baddeleyite-type HfO2, interstitial silver atom (Ag_i), q = 0, S = 1/2, approximately C1 symmetry | hybrid DFT (HSE06) (remark: this charge is never the stable one) | net spin on all the Ag atoms: 0.22 electrons | net spin on all the Hf atoms: 0.39 electrons | net spin on all the O atoms: 0.39 electrons